Simulation summary

PET-OMat-S (machine-learned potential) gives HfW3N2 in P4mm an enthalpy of formation of -0.57 eV per atom.
DFT (r2SCAN) gives ordered Mg₀.₂₅Cd₀.₇₅S in I4̄2m an enthalpy of formation of -1.01 eV per atom.
vdW-DF gives Cd₂Pb₃S₃Se₂ in R3̄m (remark: doubtful: it includes the strain energy of another functional's geometry) an enthalpy of formation of -0.66 eV per atom.
DFT (r2SCAN) gives CsTaSb₂O₈ in C2/m an enthalpy of formation of -1.91 eV per atom.
r²SCAN-L predicts that Hf2TaPtSi4 in Pmm2 (remark: doubtful: it includes the strain energy of another functional's geometry) has an enthalpy of formation of -0.28 eV per atom.
r²SCAN+rVV10 predicts that Sn7S5Se2 in C2/m has an enthalpy of formation of -0.47 eV per atom.
HSE06+D3(BJ) gives W₂NbS₆ in P6̄m2 (remark: doubtful: it includes the strain energy of another functional's geometry) an enthalpy of formation of -1.05 eV per atom.
rev-vdW-DF2 predicts that Mg2Au2Ga in P4/mbm (remark: doubtful: it includes the strain energy of another functional's geometry) has an enthalpy of formation of -0.44 eV per atom.